DFT results

compound	case	functional	remark	result
amorphous Ga-Zn oxide (Ga:Zn = 5:1)	O atom (bonded to 2 Ga and 1 Zn; 3.76 Å from the defect) at an O vacancy holding one H (charge +1; as H on metal; the missing O was bonded to 3 Ga; nearest metals Ga at 1.8 Å, Ga at 2.1 Å, Ga at 2.9 Å, Ga at 3.1 Å and Ga at 3.7 Å)	LAK on r²SCAN geometries	such values missed their lab check; a learned potential made the glass; includes a lasting rearrangement of the glass	¹⁷O C_Q 5.73 MHz
amorphous In-Ga-Zn oxide (In:Ga:Zn = 3:2:1)	O atom (neighbours In at 2.01 Å (which has 5 O), In at 2.11 Å (5 O), In at 2.19 Å (5 O); 2.63 Å from the defect) at an O vacancy (charge +2; the missing O was bonded to 3 In and 1 Ga; nearest metals In at 2.3 Å, In at 2.4 Å, Ga at 2.4 Å, In at 2.5 Å and Ga at 3.7 Å)	HSE06 on r²SCAN geometries	such values missed their lab check; a learned potential made the glass	¹⁷O C_Q -4.17 MHz; electric-field-gradient (EFG) asymmetry η 0.86
amorphous In-Ga-Zn oxide (In:Ga:Zn = 1:2:1)	O atom (bonded to 1 In, 1 Ga and 1 Zn; 3.01 Å from the defect) at interstitial H (charge -1; as H on metal; nearest metals Ga at 1.5 Å, Ga at 2.6 Å, Ga at 2.8 Å, Ga at 3.4 Å and Zn at 3.4 Å)	HSE06 on r²SCAN geometries	such values missed their lab check; a learned potential made the glass; usually not the lowest form at this charge; includes a lasting rearrangement of the glass; the sign means little, as η is near 1	¹⁷O C_Q 3.62 MHz
amorphous indium zinc oxide with an atomic In:Zn ratio of 2:1	O atom (bonded to 3 In; to 4 In without the defect; 2.61 Å from the defect) at an O vacancy (charge +2; the missing O was bonded to 2 In and 1 Zn; nearest metals Zn at 1.5 Å, In at 2.1 Å, Zn at 2.7 Å, In at 2.9 Å and Zn at 3.1 Å)	DFT (r2SCAN)	such values missed their lab check; a learned potential made the glass	¹⁷O C_Q 2.39 MHz; electric-field-gradient (EFG) asymmetry η 0.64